DFT results

With PBEsol on r2SCAN+rVV10 geometries, we obtain for a free-standing (001) film of 2 cation layers cut from tetragonal (P42/nmc) Hf0.5Zr0.5O2 (indexed on a 3.6 × 3.6 × 5.2 Å cell, Hf and Zr in alternate planes, with 2 H2O taken up on each face per 26 Å² cell) (remark: not checked against measurements; the film left that phase as it relaxed, and what it became depends on the search) an excess energy per surface area (mean of both faces, relative to the crystal and free H2O at 0 K) of -0.275 J/m² and an energy relative to the bulk monoclinic (P21/c) phase and free H2O at 0 K of -113.5 meV per cation. Calculations on a free-standing ZrO2 slab (parent phase: polar orthorhombic Pca21, orientation: (001), cation layers: 4) (polar axis c, bare, faces named by its polarization as cut) with HSE06 on r2SCAN+rVV10 geometries (remark: not checked against measurements; the film left that phase as it relaxed, and what it became depends on the search) yield an excess energy per surface area (mean of both faces, relative to the crystal) of 1.314 J/m², an energy relative to the bulk monoclinic (P21/c) phase of 609.9 meV per cation and a vacuum level at the polarization's positive face minus that at its negative face of 0.00 eV.